According to r2SCAN on HSE06 geometries, a Si vacancy in β-N₄Si₃ (charge 0, spin 1, about Cs symmetry, nucleus: N with 2 Si at 1.70 to 1.71 Å, with the most spin, mean of 2 alike) has a quadrupolar coupling constant CQ for nitrogen-14 of 5.29 MHz and a N↑ − N↓ in the atom's Voronoi cell of 0.769 electrons.